Simulation summary

- rhombohedral Ba1 Ge1 Rh1 Sr1 (R3m): HSE06 (remark: doubtful) mean Fermi velocity ⟨v_F⟩ 2.888 10⁵ m/s
- cubic Au1 Y2 Zn1 (Fm-3m): OFR2 (remark: doubtful) mean Fermi velocity ⟨v_F⟩ 4.502 10⁵ m/s
- tetragonal Al2 Rh1 Ta1 (P4/mmm): SOGGA (remark: doubtful) mean Fermi velocity ⟨v_F⟩ 5.027 10⁵ m/s
- rhombohedral Cu2 Ni1 Ru1 (R3m): HSE03 mean Fermi velocity ⟨v_F⟩ 5.013 10⁵ m/s
- tetragonal Fe1 Mg1 Sc2 (P4/mmm): PBEsol (remark: doubtful) mean Fermi velocity ⟨v_F⟩ 3.242 10⁵ m/s
- tetragonal Co1 Mg1 Sc2 (P4/mmm): LDA (remark: doubtful) mean Fermi velocity ⟨v_F⟩ 2.994 10⁵ m/s
- cubic Cu1 La1 Pd1 Y1 (F-43m): HSEsol+SOC (remark: doubtful) mean Fermi velocity ⟨v_F⟩ 5.043 10⁵ m/s
- trigonal Bi1 Cd1 Sb1 (P3m1): HSE06 (remark: doubtful) mean Fermi velocity ⟨v_F⟩ 8.380 10⁵ m/s
- orthorhombic Ba2 Pd1 Sr1 (Immm): PBEsol (remark: doubtful) mean Fermi velocity ⟨v_F⟩ 2.771 10⁵ m/s
- Y2NiIn (P4/mmm): MGGAC (remark: doubtful) mean Fermi velocity ⟨v_F⟩ 4.851 10⁵ m/s
- tetragonal Au1 Ba2 Mg1 (P4/mmm): SCAN+rVV10 (remark: doubtful) mean Fermi velocity ⟨v_F⟩ 3.797 10⁵ m/s
- hexagonal ordered Hf0.5Zr0.5N (P-6m2): PBEsol (remark: doubtful) mean Fermi velocity ⟨v_F⟩ 4.799 10⁵ m/s
- trigonal Bi2 Hg1 (P-3m1): LDA (remark: doubtful) mean Fermi velocity ⟨v_F⟩ 6.569 10⁵ m/s
- Au3Cu (Pm-3m): PBEsol mean Fermi velocity ⟨v_F⟩ 8.850 10⁵ m/s
- hexagonal hafnium(III) nitride (HfN) (P63/mmc): vdW-DF-cx (remark: doubtful) mean Fermi velocity ⟨v_F⟩ 5.360 10⁵ m/s
- hexagonal Au2 Bi1 Sn1 (P-6m2): r2SCAN (remark: doubtful) mean Fermi velocity ⟨v_F⟩ 8.234 10⁵ m/s
- rhombohedral Al1 Ba2 Pt1 (R3m): PBEsol (remark: doubtful) mean Fermi velocity ⟨v_F⟩ 2.561 10⁵ m/s
- tetragonal Rh1 Ta1 (P4/nmm): PBEsol+SOC (remark: doubtful) mean Fermi velocity ⟨v_F⟩ 3.752 10⁵ m/s
- MgNbPt2 (P4/mmm): r²SCAN+SOC (remark: doubtful) mean Fermi velocity ⟨v_F⟩ 5.917 10⁵ m/s
- Pd3Ag (Pm-3m): rVV10 (remark: doubtful) mean Fermi velocity ⟨v_F⟩ 3.041 10⁵ m/s
- tetragonal Cu1 In1 Sn2 (P4/mmm): PBEsol (remark: doubtful) mean Fermi velocity ⟨v_F⟩ 9.036 10⁵ m/s
- Ba2SrCa (F-43m): r2SCAN (remark: doubtful) mean Fermi velocity ⟨v_F⟩ 2.086 10⁵ m/s
- cubic Pb3 Yb1 (Pm-3m): HSE06 (remark: doubtful) mean Fermi velocity ⟨v_F⟩ 6.599 10⁵ m/s
- Sr2Ca (I4/mmm): PBEsol (remark: doubtful) mean Fermi velocity ⟨v_F⟩ 2.616 10⁵ m/s